DFT results

With r2SCAN meta-GGA, we obtain for RuMoSi in Pnma a NN Ru–Si separation of 2.35 Å and a NN Mo–Si separation of 2.62 Å.
Calculations on In₄Pd₅Ti in P4/mmm with r2SCAN meta-GGA yield a NN Ti–Pd separation of 2.70 Å and a NN Pd–In separation of 2.81 Å.